Simulation summary

## InK3P2 (#72)
BEEF-vdW results
calculated max. energy gap near EF: 0.806 eV
calculated E_gap (HOMO-LUMO): 0.806 eV

## Ca6S5 (C2/m), Sb substituting for S (site 3 of 3), 1 in 15
hybrid DFT (HSE06) results
remark: doubtful: the result may have an error that comes from the set-up or the analysis
calculated max. energy gap near EF: 0.558 eV

## Br6InRb2Sc (#148)
HSE03 results
calculated max. energy gap near EF: 3.356 eV
calculated E_gap (HOMO-LUMO): 3.356 eV

## F5LaZn (#15)
mBEEF results
calculated max. energy gap near EF: 5.687 eV
calculated E_gap (HOMO-LUMO): 5.687 eV

## 1T-platinum disulfide
rVV10 results
calculated max. energy gap near EF: 0.293 eV
calculated E_gap (HOMO-LUMO): 0.293 eV
lab value: band gap 0.95 eV

## CdTe8Zn7 (#8), In substitutional on Zn (site 6 of 7), 1 in every 21 substituted
WC results
calculated max. energy gap near EF: 0.561 eV
calculated E_gap (HOMO-LUMO): 0.000 eV

## Y2GeMoO8 (I-4)
hybrid DFT (HSE06) results
calculated max. energy gap near EF: 4.026 eV
calculated E_gap (HOMO-LUMO): 4.026 eV

## Bi3AsSe3 (P21/m)
HISS results
calculated max. energy gap near EF: 0.898 eV
calculated E_gap (HOMO-LUMO): 0.898 eV

## Al3InN4 (#4), C substitutional on N (site 1 of 4), 1 in every 16 substituted
hybrid DFT (HSE06) results
calculated max. energy gap near EF: 1.871 eV
calculated E_gap (HOMO-LUMO): 1.581 eV
cell spin magnetic moment: 1 μB
maximum atom-resolved spin moment: 0.456 μB

## BiInO3 (bismuth indate) (#62), Cd substitutional on Bi, 1 in every 8 substituted
DFT (r2SCAN) results
calculated max. energy gap near EF: 2.886 eV
calculated E_gap (HOMO-LUMO): 0.000 eV

## Bi5SbTe9 (P3m1), neutral Te vacancy (site 5 of 9), 45-atom cell
r²SCAN+D3(BJ) results
calculated max. energy gap near EF: 0.518 eV
calculated E_gap (HOMO-LUMO): 0.518 eV

## SrAl4O7 (strontium dialuminate) (#15)
PBEsol0 results
calculated max. energy gap near EF: 6.306 eV
calculated E_gap (HOMO-LUMO): 6.306 eV
lab value: SrAl4O7 (C2/c): optical gap 5.11 eV (powder, doped with 15% Dy3+, combustion synthesis, UV absorption)